Simulation summary

Formula, System, Method, Remark, Result
the reaction acac* → CH3C(CH)O* + CH3CO* on Co/Si-terminated CoSi2(110), acac: acetylacetonate, harmonic transition-state theory on RPBE//rev-vdW-DF2, -, "200 °C forward rate constant, log10(k/s⁻¹) 8.5; 300 °C forward rate constant, log10(k/s⁻¹) 9.4; 400 °C forward rate constant, log10(k/s⁻¹) 10.1; log10 kb (s⁻¹ per site, unit coverages) at 300 °C 5.9"
decomposition of chemisorbed or physisorbed CH3CC to surface-bound CH2CC and H on Si/Ti-terminated Ti5Si3(0001), -, harmonic transition-state theory on optB88-vdW//rev-vdW-DF2, the same calculation in rev-vdW-DF2 missed its lab check on barriers; the program warned about an electronic state, "200 °C forward rate constant, log10(k/s⁻¹) -1.7; 300 °C forward rate constant, log10(k/s⁻¹) 0.8; 400 °C forward rate constant, log10(k/s⁻¹) 2.5; log10 kb (s⁻¹ per site, unit coverages) at 300 °C -1.1"
reaction AlCpI2* → AlCpI* + I* on Al-terminated NiAl(100), -, harmonic transition-state theory on r2SCAN+rVV10//rev-vdW-DF2, "the same calculation in rev-vdW-DF2 missed its lab check on barriers; an adsorbate's ring lies on the surface, and has nearly left its metal", "200 °C forward rate constant, log10(k/s⁻¹) 11.2; 300 °C forward rate constant, log10(k/s⁻¹) 11.4; 400 °C forward rate constant, log10(k/s⁻¹) 11.6; log10 kb (s⁻¹ per site, unit coverages) at 300 °C 6.7"
dissociation of adsorbed SiCl2CH3 into adsorbed CH3 and SiCl2 on Si/Ti-terminated C54-TiSi2(131) (axis setting a < b < c), -, harmonic transition-state theory on r2SCAN+rVV10//rev-vdW-DF2, the same calculation in rev-vdW-DF2 missed its lab check on barriers, "200 °C forward rate constant, log10(k/s⁻¹) -5.7; 300 °C forward rate constant, log10(k/s⁻¹) -2.5; 400 °C forward rate constant, log10(k/s⁻¹) -0.3; log10 kb (s⁻¹ per site, unit coverages) at 300 °C -4.2"
reaction Ru(PhEt)(chd)* + O* → Ru(cyclo[CH2CHCHCHCHCH])(PhEt)* + OH* on Ru(10-11), "PhEt: ethylbenzene, chd: 1,3-cyclohexadiene", harmonic transition-state theory on r2SCAN+rVV10//rev-vdW-DF2, "the same calculation in rev-vdW-DF2 missed its lab check on barriers; an adsorbed state has a lower form, perhaps behind a barrier; a lower path, on which other bonds change too, may exist", "log10 of the site-normalized forward rate constant in s⁻¹ at unit coverages, 200 °C -7.9; log10 of the site-normalized forward rate constant in s⁻¹ at unit coverages, 300 °C -4.2; log10 of the site-normalized forward rate constant in s⁻¹ at unit coverages, 400 °C -1.6"
SiH4* + F* → SiH3* + HF* step on the Si-terminated ZrSi2 (021) surface (cell axes ordered c < a < b), -, harmonic transition-state theory on optB88-vdW//rev-vdW-DF2, "the same calculation in rev-vdW-DF2 missed its lab check on barriers; only an estimate, as no saddle converged", "log10 of the site-normalized forward rate constant in s⁻¹ at unit coverages, 200 °C 2.3; log10 of the site-normalized forward rate constant in s⁻¹ at unit coverages, 300 °C 4.1; log10 of the site-normalized forward rate constant in s⁻¹ at unit coverages, 400 °C 5.3; log10 kb (s⁻¹ per site, unit coverages) at 300 °C 7.8"
reaction Ru(dmbd)(CO)3* → Ru(CO)3* + dmbd* on Al/Ru-terminated RuAl(110), "dmbd: 2,3-dimethylbutadiene", harmonic transition-state theory on r2SCAN+rVV10//rev-vdW-DF2, "the same calculation in rev-vdW-DF2 missed its lab check on barriers; only an estimate, as no saddle converged; the slab's lower magnetic state isn't used", "200 °C forward rate constant, log10(k/s⁻¹) -0.5; 300 °C forward rate constant, log10(k/s⁻¹) 2.1; 400 °C forward rate constant, log10(k/s⁻¹) 3.9; log10 kb (s⁻¹ per site, unit coverages) at 300 °C -9.9; base-10 logarithm of the reactive sticking coefficient at 300 °C 0.0"
splitting of Zn(C2H5)2Cl* into co-products Zn(C2H5)Cl* and C2H5* on the (110) face of tungsten, -, harmonic transition-state theory on optB88-vdW//rev-vdW-DF2, the same calculation in rev-vdW-DF2 missed its lab check on barriers; a bond is so stretched that an adsorbate may be little more than its pieces; the path may not begin at the reactant's pose; a reactant or product has no intact minimum; further bonds break past the saddle, "200 °C forward rate constant, log10(k/s⁻¹) 12.0; 300 °C forward rate constant, log10(k/s⁻¹) 12.0; 400 °C forward rate constant, log10(k/s⁻¹) 12.0"
the reaction HCO* → CH* + O* on Al-terminated Ni2Al3(10-11), -, harmonic transition-state theory on optB88-vdW//rev-vdW-DF2, the same calculation in rev-vdW-DF2 missed its lab check on barriers, "200 °C forward rate constant, log10(k/s⁻¹) 7.0; 300 °C forward rate constant, log10(k/s⁻¹) 8.1; 400 °C forward rate constant, log10(k/s⁻¹) 8.9; log10 kb (s⁻¹ per site, unit coverages) at 300 °C -10.3"
reaction Rh(acac)(cod)* + O* → Rh(cyclo[CH2CH2CHCHCH2CHCHCH])(acac)* + OH* on Rh(111) precovered with 7.6 O per nm², "1.57 nm² cell, acac: acetylacetonate, cod: 1,5-cyclooctadiene", harmonic transition-state theory on RPBE//rev-vdW-DF2, "the layer rearranges into a higher form than its reference, and a lower one may exist; the layer has a lower arrangement that the search missed; the search may have missed a lower arrangement of the layer; may be too fast, as any rise to the separated fragments isn't counted", "log10 of the site-normalized forward rate constant in s⁻¹ at unit coverages, 200 °C -8.8; log10 of the site-normalized forward rate constant in s⁻¹ at unit coverages, 300 °C -5.2; log10 of the site-normalized forward rate constant in s⁻¹ at unit coverages, 400 °C -2.6"
the reaction AlCpCl2* → AlCpCl* + Cl* on Al/Ir-terminated IrAl(110), -, harmonic transition-state theory on rev-vdW-DF2, "this method missed its lab check on barriers; an adsorbate's ring lies on the surface, and has nearly left its metal; the saddle has no imaginary mode on a rigid slab", "200 °C forward rate constant, log10(k/s⁻¹) 8.8; 300 °C forward rate constant, log10(k/s⁻¹) 9.4; 400 °C forward rate constant, log10(k/s⁻¹) 9.8; log10 kb (s⁻¹ per site, unit coverages) at 300 °C 9.0"
HCHO(ads) → HCO(ads) + H(ads) on Mo(110) at an I precoverage of 6.2 nm⁻², supercell area of 1.12 nm², harmonic transition-state theory on rev-vdW-DF2, this method missed its lab check on clean surfaces' barriers, "200 °C forward rate constant, log10(k/s⁻¹) 10.4; 300 °C forward rate constant, log10(k/s⁻¹) 10.9; 400 °C forward rate constant, log10(k/s⁻¹) 11.3; log10 kb (s⁻¹ per site, unit coverages) at 300 °C 4.6"
"reaction H2* → 2 H* on Si-precovered (15.6 nm⁻²), Si-terminated NiSi2(111)", supercell area of 1.15 nm², harmonic transition-state theory on optB88-vdW//rev-vdW-DF2, the same calculation in rev-vdW-DF2 missed its lab check on clean surfaces' barriers, "200 °C forward rate constant, log10(k/s⁻¹) -0.6; 300 °C forward rate constant, log10(k/s⁻¹) 1.0; 400 °C forward rate constant, log10(k/s⁻¹) 2.2; log10 kb (s⁻¹ per site, unit coverages) at 300 °C 2.6; base-10 logarithm of the reactive sticking coefficient at 300 °C -9.8"
SiHCl3* dissociation into SiCl3* and H* on Si-terminated TaSi2(10-12) with 7.9 preadsorbed Cl atoms per nm², supercell area of 1.53 nm², harmonic transition-state theory on r2SCAN+rVV10//rev-vdW-DF2, "the same calculation in rev-vdW-DF2 missed its lab check on clean surfaces' barriers; the surface itself rearranges; the layer rearranges into a lower form than its reference; counts from the reactant's rearranged layer; the top may be too high, as its layer is in a higher form than the reactant's; may include a further rebuilding of the surface; may be too fast, as any rise to the separated fragments isn't counted", "200 °C forward rate constant, log10(k/s⁻¹) -6.4; 300 °C forward rate constant, log10(k/s⁻¹) -3.2; 400 °C forward rate constant, log10(k/s⁻¹) -0.9"
"adsorbed Al(CH3)Cl2 → adsorbed Al(CH3)Cl + adsorbed Cl on η2-CuAl(001) with Al/Cu termination, lattice axes labelled so that b < c < a", -, harmonic transition-state theory on r2SCAN+rVV10//rev-vdW-DF2, the same calculation in rev-vdW-DF2 missed its lab check on barriers, "200 °C forward rate constant, log10(k/s⁻¹) 5.5; 300 °C forward rate constant, log10(k/s⁻¹) 6.9; 400 °C forward rate constant, log10(k/s⁻¹) 7.8; log10 kb (s⁻¹ per site, unit coverages) at 300 °C 9.5; base-10 logarithm of the reactive sticking coefficient at 300 °C 0.0"
the reaction CHCHCHCHCO* → CCHCHCHCO* + H* on Pt(111), -, harmonic transition-state theory on optB88-vdW//rev-vdW-DF2, the same calculation in rev-vdW-DF2 missed its lab check on barriers, "200 °C forward rate constant, log10(k/s⁻¹) 7.1; 300 °C forward rate constant, log10(k/s⁻¹) 8.2; 400 °C forward rate constant, log10(k/s⁻¹) 9.0; log10 kb (s⁻¹ per site, unit coverages) at 300 °C 7.3"